Computed values

Calculations on the complex formed by N replacing C and B replacing C in 3C-CSi in F-43m (3C polytype, charge +1, spin 1/2, about Cs symmetry, nucleus: Si with 4 C at 1.88 to 1.90 Å, 4.76 Å from the atom with the most spin, mean of 2 alike) with r2SCAN on HSE06 geometries yield a net spin on the atom (in its Voronoi cell) of 0.011 electrons.

With rev-vdW-DF2, we obtain for the band of the antisymmetric Ga-N stretch of N bonded to three Ga and Hf (mixed with the symmetric Hf-N stretch of N bonded to three Ga and Hf; the highest in wavenumber of 3 such; one mode per cell) at the reacting site after the step Hf(NMe2)4 → Hf(NMe2)3* + NMe2* on uncovered GaN(10-10) (supercell cross-section 1.0 nm²) (remark: not checked against measurements; the product may have lower forms) an infrared intensity (per cell, field normal to the surface) of 32 km/mol.

With HSE06, we obtain for the complex formed by Ti replacing Hf and Al replacing Hf in baddeleyite-type HfO2 (charge 0, spin 1/2, about C1 symmetry, nucleus: O with 3 Hf at 2.02 to 2.16 Å, 2.97 Å from the atom with the most spin) (remark: a lower, rearranged state exists) a principal ¹⁷O hyperfine value (smallest in size) of 0.37 MHz, a principal ¹⁷O hyperfine value (middle in size) of 0.66 MHz, a principal ¹⁷O hyperfine value (largest in size) of -10.2 MHz and a core-polarization part of the isotropic ¹⁷O hyperfine coupling of 2.88 MHz.

With harmonic transition-state theory on RPBE//rev-vdW-DF2, we obtain for the reaction TiCpCl3* → Ti(cyclo[CCHCHCHCH])Cl3* + H* on Al-terminated γ-TiAl(110) precovered with 7.3 Cl per nm² (cell cross-section 1.37 nm^2) (remark: the surface itself rearranges; counts from the reactant's rearranged layer; the top may be too high, as its layer is in a higher form than the reactant's; the search may have missed a lower arrangement of the layer; may include a further rebuilding of the surface; the layer is metastable; any barrier to entering the layer is left out; may be too fast, as any rise to the separated fragments isn't counted) a log10 of the reaction probability per collision from the gas (300 °C, if the layer doesn't block it) of -26.1.

With DLPNO-CCSD(T)/CBS//B3LYP-D4 plus ωB97M-V/SMD solvation, we obtain for the aqueous cleavage of the Si-O bond of SiF3-OSiH3 (a cluster model of SiO2) by acid hydrolysis with H3O⁺ (2 further explicit waters, etchant at 1 mol/L, associative path) (remark: this method missed its lab check; in ωB97M-V/SMD it lies below a neighboring minimum, so is no barrier from that side; probably too high, as the hydronium must stay beside the bond) a Gibbs energy of the third transition state relative to the separated reactants (Si-O breaks, 25 °C) of 68.1 kJ/mol.

Calculations on an ordered monolayer of the phosphonic acid C7H9O3P (R-PO(OH)2 → RPO3H* + ½ H2, R = benzyl) on bare Ag(111) surface (coverage 3.97 molecules nm⁻², 2 per surface cell) with rev-vdW-DF2 (remark: this kind of calculation missed its lab check; such changes were mostly too negative) yield a change in work function on coating of -0.48 eV.

With TASK, we obtain for a germanium vacancy close to the interface between SiO2 and Si0.75Ge0.25(110) strained to the Si lattice constant (2.8 Å into the Si0.75Ge0.25 from interface 1, site bonded to 4 Si) (remark: one site in one model; includes a wider rearrangement of the stack; not converged with the cell's size; the same calculation in HSE06 missed its lab check) a transition level above valence band of Si0.75Ge0.25 (0/-1) of 0.36 eV.

Calculations on an extra Ru atom in amorphous Sc2O3 (mean over cells' lowest sites) with r²SCAN (remark: not checked against measurements; a learned potential made the glass) yield a transition level above valence band (+4/+3) of 1.23 eV, a transition level above valence band (+3/+2) of 1.98 eV, a transition level above valence band (+2/+1) of 2.26 eV, a transition level above valence band (+1/0) of 2.88 eV and a transition level above valence band (0/-1) of 3.44 eV.

Calculations on thermal ALD of TiN on N/Ti-terminated TiN(100) using TiI4, NH3 and H2 in sequence (doses: 10 Pa for 2 s then 100 Pa for 10 s then 100 Pa for 10 s, with 5 s purges) with a mean-field microkinetic model on optB88-vdW//rev-vdW-DF2 (worse than guessing on published processes) (remark: this model missed its lab check; the model lacks some of a nitride's states, so a lack of growth may be false; no growth of TiN; that may be false, as this functional puts deposition too far uphill) yield a net N growth per cycle (100 °C) of 0.00 atoms/nm², a net Ti growth per cycle (100 °C) of 0.00 atoms/nm², a net N growth per cycle (200 °C) of 0.00 atoms/nm², a net Ti growth per cycle (200 °C) of 0.00 atoms/nm², a net N growth per cycle (300 °C) of 0.00 atoms/nm² and a net Ti growth per cycle (300 °C) of 0.00 atoms/nm².

With r2SCAN on HSE06 geometries, we obtain for an O vacancy defect in GaInO4Zn in P2/m (Ga and Zn ordered in rows, charge +1, spin 1/2, on the O site with 3 In and 1 Zn at a mean 2.12 Å, about Cs symmetry, nucleus: In with 5 O at 2.12 to 2.20 Å, with the most spin) (remark: this charge is never the stable one; the isotropic part lacks core polarization) an isotropic ¹¹⁵In hyperfine coupling a of 1018 MHz and an axial ¹¹⁵In hyperfine coupling b (A∥ = a + 2b) of 28.4 MHz.

Calculations on gaseous SnMe(CF3) (name: methyl(trifluoromethyl)tin) with G0W0@ωB97X-D3(BJ)//ωB97X-D3(BJ) (remark: not checked against measurements) yield a binding energy of occupied level 14 (counted from the highest, with levels of like energy grouped) of 39.6 eV.

With LAK on r2SCAN geometries, we obtain for an O atom (bonded to 1 Ga and 3 Zn; 2.93 Å from the defect) at an O vacancy (charge 0; the missing O was bonded to 4 Zn; nearest metals Zn at 1.7 Å, Zn at 1.8 Å, Zn at 2.0 Å, Zn at 3.1 Å and Zn at 3.3 Å) in amorphous gallium-zinc oxide (1:2 Ga:Zn) (remark: such values missed their lab check; a learned potential made the glass) a quadrupole coupling C_Q of ¹⁷O of 4.00 MHz.